DFT results

Q: What does r2SCAN give for Hf impurity at the (11-22) symmetric tilt boundary with [1-100] tilt axis in hexagonal close-packed Ru (lowest-energy site, one solute atom per 0.95 nm²)?
A: The closest Hf-Ru separation at the solute atom is 2.69 angstrom, the q_Bader of the Hf solute is 1.64 e and the Voronoi volume of the Hf solute is 15.2 Å^3.